Simulation summary

formula	space group	system	theory	remark	calculated band gap [eV]
Ca6MgCu5PbP5	Amm2, No. 38	non-spin-polarized	r2SCANh	-	0.6
CdCoS2	I-42d, No. 122	-	r2SCAN+rVV10	-	1.4
hexagonal ErGaO3	-	-	HSE06	4f levels left out	4.7
Al16Hf7PO39N	P1, No. 1	-	r2SCAN0	-	6.8
ErOF	Pnma, No. 62	-	HSE06	4f levels left out	7.3
MnSn4O4(PO4)5	P1	-	r2SCAN+rVV10	-	0.8
BaIn4O7	C2/c, No. 15	-	r2SCAN	-	2.1
Ba2PdGeSi2	P21	-	r2SCAN+rVV10	-	0.0